First-principles data

Q: What does HSE06 (partly with r²SCAN force constants) + T-matrix and Boltzmann transport give for Cu at the In position (Cu_In) in zinc-blende InP (No. 216) (N_defect = 1e20 cm^-3, charge state -2, free-carrier scattering omitted) (remark: the same calculation in r2SCAN missed its lab check on dopants that give free carriers; the change in the bonds probably reaches beyond the atoms calculated)?
A: The average defect scattering rate of 0.5 THz phonons from mass contrast alone is 0.0090 ns⁻¹, the average defect scattering rate of 1 THz phonons from mass contrast alone is 0.17 ns⁻¹, the average defect scattering rate of 1.5 THz phonons from mass contrast alone is 1.3 ns⁻¹, the average defect scattering rate of 2 THz phonons from mass contrast alone is 8.2 ns⁻¹ and the average defect scattering rate of 3 THz phonons from mass contrast alone is 54 ns⁻¹.

Task: estimate the rev-vdW-DF2 result for ring fragment cyclo[CH(SiI₃)CHCHCHCH] adsorbed on the Si-terminated NbSi₂(101̄2) facet.
Answer: shortest I–Nb bond length between adsorbate and surface 3.08 Å, shortest C–Si bond length between adsorbate and surface 1.95 Å, shortest C–Nb bond length between adsorbate and surface 2.55 Å, maximum I–Si bond distance in the adsorbate 2.59 Å, silicon–carbon bond length in the adsorbate 1.87 Å and r_max(C–C), adsorbate-internal bonds 1.56 Å

Task: estimate the binary-encounter-Bethe (BEB) theory on Hartree-Fock orbitals with an ωB97M-V threshold result for gaseous CuO2 (name: copper dioxide) (remark: not checked against measurements; its ionization threshold is unsure; Hartree-Fock's electronic state may differ from DFT's; a ground state's spin is unsure).
Answer: ⟨σ_ion v⟩ for Maxwellian electrons at kT_e = 2 eV 6e-17 m³/s, ⟨σ_ion v⟩ for Maxwellian electrons at kT_e = 3 eV 5.9e-16 m³/s, ⟨σ_ion v⟩ for Maxwellian electrons at kT_e = 5 eV 4.6e-15 m³/s and ⟨σ_ion v⟩ for Maxwellian electrons at kT_e = 10 eV 2.8e-14 m³/s

Task: estimate the r²SCAN ΔSCF on r²SCAN+rVV10 geometries result for a surface Ru atom (bonded to 9 Ru, and to B and Cl of the adsorbate; 0.1 Å above the adsorbate-free surface's top heavy atom; one of 3 alike) beside the adsorbed product of the step BCl3 → BCl2* + Cl* on Ru(0001) (clean surface) (θ = 0.99 nm⁻²) (remark: its lab check passed, but had no case like this; the product may have lower forms).
Answer: BE(Ru 3d5/2) relative to the Fermi edge with single-line experimental calibration 279.77 eV, ruthenium 3d5/2 core-electron binding energy shift (ΔCEBE) from the same level in the substrate -0.22 eV, initial-state contribution to the Ru 3d5/2 core-level shift relative to the substrate peak -0.22 eV and final-state contribution to the Ru 3d5/2 core-level shift relative to the substrate peak 0.00 eV

Task: estimate the B2GP-PLYP-D3(BJ)//ωB97X-D3(BJ) result for the gas-phase DEA reaction GeHBr₃ + e⁻ → GeBr₃⁻ + H (remark: not checked against measurements).
Answer: thermochemical threshold at 0 K -0.72 eV

Task: estimate the DFT (r2SCAN) result for Ti at the bcc Mo Σ17 (530)[001] symmetric tilt grain boundary (substitutional at a Mo site 3.0 Å from the GB plane, one solute per 0.87 nm²) (remark: this method missed its lab check).
Answer: solute binding energy relative to a substitutional site in bulk Mo, negative if bound 0.08 eV

Task: estimate the DFT (r2SCAN) result for an O atom (bonded to 3 Ga; 2.98 Å from the defect) at an O vacancy holding two H (charge +2; as one H on metal and a hydroxyl; the missing O was bonded to 2 Ga and 2 Zn; nearest metals Ga at 1.8 Å, Zn at 2.2 Å, Ga at 2.3 Å, Zn at 2.5 Å and Ga at 3.2 Å) in non-crystalline Ga-Zn oxide of metal composition Ga:Zn = 5:1 (remark: not checked against measurements; a learned potential made the glass; without the cell's charged background, about 0.2 eV higher per unit of positive charge; with the core hole its sign may differ).
Answer: O 1s binding energy shift in the initial-state approximation, relative to the O mean in the pristine film 0.07 eV and change in the atom's initial-state O 1s binding energy on introducing the defect 0.29 eV

Task: estimate the DFT (PBEsol) result for the band of the Si-Si stretch of SiH2 bonded to two Si (mixed with the Si-Si stretch of SiH3 bonded to Si; motion of the slab's own bonds; one mode per cell) at the reacting site after the step Si2H6(g) → Si2H5* + H* (at the two atoms of one dimer (bare Si and bare Si)) on clean Si0.25Ge0.75(001)-2×1 (lateral cell size 2.5 nm²) (remark: the product may have lower forms).
Answer: average interatomic distance in the bonds that stretch 2.342 Å

Task: estimate the r²SCAN+rVV10 result for the removal of one surface atom as IrH(g) on Ir(111) + 1.3 H/nm² (adsorbed on the bare surface) (lateral cell area of 0.76 nm²) (remark: not checked against measurements; an upper bound).
Answer: lowest removal energy found among the sites, with any ligands supplied by the surface 8.92 eV

Task: estimate the scalar-relativistic Hartree-Fock result for an isolated system of one neutral arsenic atom and one neutral rhenium atom (different orbitals for different spins, lowest state found) (remark: unlike r2SCAN's).
Answer: excess of α over β electrons at an interatomic distance of 2 Å 4 and excess of α over β electrons at an interatomic distance of 2.2 Å 4

Task: estimate the TASK on r²SCAN geometries result for Ge-substituted 4H-SiC (P63mc, dopant concentration 3.8×10²⁰ cm⁻³, 0.781% of Si positions) (neutral impurity under periodic boundary conditions, hexagonal-layer site surrounded by 4 C, site-symmetry group 3m, cell held at the undoped r2SCAN lattice, without spin-orbit coupling) (remark: not checked against measurements; another form is close in energy, and other methods may prefer it).
Answer: CB group velocity divided by that of the pristine host, corrected for supercell folding and taken at the level one electron per impurity atom would reach 0.99, spectral weight of the unfolded conduction band at the level corresponding to one electron per dopant 100 %, Ge contribution to the conduction band at the energy reached by filling it with one electron per dopant 0.4 % and contribution of the replaced host atom to the conduction band before doping, at the Fermi level for one electron per dopant 0.6 %

Q: What does TASK give for a regular As-As bond with added H near the interface of Al2O3 on As-terminated In0.5Ga0.5As(001) (top interface Al₂O₃/In₀.₅Ga₀.₅As(001) with As termination, no. 1, 1.2 Å on the In₀.₅Ga₀.₅As side) (remark: one site in one model; one charge is only metastable; includes a wider rearrangement of the stack; the same calculation in HSE06 missed its lab check)?
A: The +2/+1 CTL relative to the In₀.₅Ga₀.₅As VBM is -1.16 eV.

Q: What does CCSD(T)//ωB97X-D3(BJ) give for gaseous TeHEt (name: ethylhydridotellurium) (remark: not checked against measurements)?
A: The vertical ionization potential is 8.27 eV, the IE_ad is 8.24 eV, the EA (adiabatic, anion made up of loosely associated fragments) is 0.01 eV and the vertical detachment energy of the anion (weakly bound fragments) is 2.12 eV.

Q: What does BEEF-vdW on rescaled rev-vdW-DF2 geometries give for C_Ni in FM Ni(100) (site depth 3.4 Å) (C moves off-site on relaxation) (remark: the same calculation in rev-vdW-DF2 missed its lab check on pure metals)?
A: The reaction energy for replacing one Ni with C, consuming CH₄(g) and forming 2 H₂(g) and ferromagnetic Ni(s) is 3.24 eV and the segregation energy E_seg with respect to the same type of site at a depth of 5.2 Å (negative if this site is favoured) is 0.03 eV.

Q: What does hybrid DFT (HSE06) give for an O monovacancy complexed with C at the O position (V_O–C_O) in monoclinic ZrO₂ (charge +1, spin 1/2, on the O site with 4 Zr at a mean 2.21 Å and the O site with 3 Zr at a mean 2.09 Å, about C1 symmetry, nucleus: O with 4 Zr at 2.16 to 2.27 Å, 2.62 Å from the atom with the most spin) (remark: this charge is never the stable one)?
A: The isotropic hyperfine interaction with the oxygen-17 nucleus is -22.3 MHz, the anisotropic part b of the ¹⁷O hyperfine interaction (A∥ = a_iso + 2b) is -8.78 MHz, the atomic spin population (Voronoi partitioning) is 0.058 electrons, the s-projected spin magnetization within the atom's PAW sphere is 0.003 electrons and the integrated p spin density inside the atomic PAW sphere is 0.042 electrons.

Q: What does r²SCAN+rVV10 give for interstitial Se inside the layer in free-standing monolayer WSe2 (2H) under 2% biaxial compression (remark: the same atoms are lower as another defect; such values missed their lab check)?
A: The (2+/+) charge transition level above the VBM is -0.27 eV, the (2+/+) charge transition level below the CBM is 2.04 eV, the Fermi-level position of the +2/+1 charge-state transition, with the vacuum level as zero is -5.53 eV, the (+/0) charge transition level above the VBM is 0.63 eV, the (+/0) charge transition level below the CBM is 1.14 eV and the Fermi-level position of the +1/0 charge-state transition, with the vacuum level as zero is -4.64 eV.

Q: What does ωB97X-D3(BJ) give for gaseous YCl2I⁺ (doublet, cation of: dichloroiodoyttrium)?
A: The Y partial atomic charge (Hirshfeld) is 1.01 e, the least positive Hirshfeld partial charge among the chlorine atoms is -0.18 e, the highest Hirshfeld charge on any Cl atom is -0.12 e, the I partial atomic charge (Hirshfeld) is 0.28 e, the net Hirshfeld spin population at the Y site is 0.01 and the lowest integrated spin density on a single Cl atom (Hirshfeld partitioning) is 0.00.

Q: What does DFT (PBEsol) give for orthorhombic NiSi (No. 62) (MnP-type, b < a < c, uniaxial tension along [100], all other stress components relaxed) (remark: not well converged with the k-mesh, so an early peak may not be real)?
A: The σ_true at 15% tensile strain is 10.8 GPa, the σ_true at 17.5% tensile strain is 13.6 GPa, the σ_true at 20% tensile strain is 16.1 GPa, the σ_true at 22.5% tensile strain is 18.2 GPa, the σ_true at 25% tensile strain is 19.3 GPa and the σ_true at 26.2% tensile strain is 18.9 GPa.

Q: What does DFT (PBEsol) give for layered hexagonal (held flat) GaN with Y on 8.33% of the cation sites (clamped to the wurtzite phase's (0001) plane at 0% biaxial strain, one quasi-random Ga44Y4N48 cell) (remark: not checked against measurements)?
A: The total energy relative to the wurtzite-structure film is 480.9 meV per formula unit.

Task: estimate the r²SCAN-D4//ωB97M-V result for the gas-phase reaction As(OEt)3 + H2O → As(OH)(OEt)2 + EtOH (remark: not checked against measurements; the barrier from the reactants' complex may be much higher).
Answer: HTS − ΣH(separated reactants) at 298 K, one step 83.0 kJ mol⁻¹

Q: What does rev-vdW-DF2 on r²SCAN+rVV10 geometries give for one Sr atom on free-standing pristine monolayer 1T-ZrS2 (remark: not checked against measurements; may not be converged; assumes that the spin changes freely)?
A: The through-sheet diffusion barrier from where the atom lands is 5.07 eV.

Q: What does DFT (r2SCAN) give for Cl on a lattice site (Cl_Ag) in cubic Ag (No. 225) (remark: not checked against measurements)?
A: The formation energy relative to the most stable Cl site is 0.00 eV.

Task: estimate the ωB97X-D3(BJ) result for gaseous B(NH2)2⁻ (singlet, anion of: diamidoboron).
Answer: B partial atomic charge (Hirshfeld) -0.49 e and Hirshfeld charge per amido ligand -0.25 e

Q: What does rev-vdW-DF2 give for Ta(NH)Br₅_ad on N-term. ε-TaN(101̄1) (remark: this method missed its lab check; some starts fell apart, so it may be short-lived)?
A: The ΔE_form (ref. Ta(s), HBr(g), NH₃(g), H₂(g)) is -8.60 eV.